Simulation summary

ordered K$_{0.5}$Li$_{0.5}$MgBi (P4mm)
functional: GGA-PBEsol
formation energy per atom: -0.41 eV/atom

YZrInGa (P4mm)
functional: TPSS
average DOS within approximately ±0.2 eV of the Fermi level: 0.891 states/eV per atom

ordered Cd$_{0.5}$Zn$_{0.5}$S$_{0.75}$Se$_{0.25}$ (Cmm2)
functional: DFT-LDA
conduction-band effective mass: 0.11 m₀

ordered In$_{0.2}$Al$_{0.8}$Sb (I-4m2)
functional: r²SCAN+D3(BJ)
remark: without LO-TO splitting
highest phonon wavenumber at q = 0 (without LO–TO splitting): 340 1/cm

CaCd$_7$O$_8$ (P3m1)
functional: r²SCAN
elastic stiffness constant C$_{13}$: 90.99 GPa
elastic stiffness constant C$_{33}$: 82.52 GPa
elastic stiffness constant C$_{44}$: 21.26 GPa
ν$_H$: 0.424
aggregate compressional wave velocity V$_P$: 4.289 km/s
polycrystalline shear wave velocity: 1.556 km/s

NiPd3Si8 (Pm-3m)
functional: GGA-PBEsol
formation energy per atom: -0.32 eV/atom

AuS$_2$Cl (C222$_1$)
functional: rVV10
theoretical energy band gap: 0.94 eV

ordered AlAs$_{0.8}$Sb$_{0.2}$ (I-4m2), under uniaxial strain of -1% in the [001] direction
functional: r²SCAN
lowest zone-center optical phonon frequency (negative if imaginary): 64.68 1/cm
mean phonon thermal conductivity κ$_{ph}$ at a temperature of 300 K: 47.90 W/m-K
basal-plane (⊥ c) lattice thermal conductivity at T = 300 K: 57.21 W/m-K
orientation-averaged phonon thermal conductivity at 300 K for isotopically pure material: 48.42 W/m-K